Task: estimate the r2SCAN+rVV10 result for a surface Ir atom (bonded to 9 Ir, and to F of the adsorbate; level with the adsorbate-free surface's top heavy atom; one of 3 alike) beside reacted ClF3 (split into Cl (on Ir) and 3 × F (on Ir)) on bare Ir(111) slab (coverage 0.98 per nm²) (remark: other products may be lower).
Answer: shortest Ir–Ir bond length 2.69 angstrom, largest bonded Ir–Ir distance 2.75 angstrom and Ir–F(ads) bond length 1.94 angstrom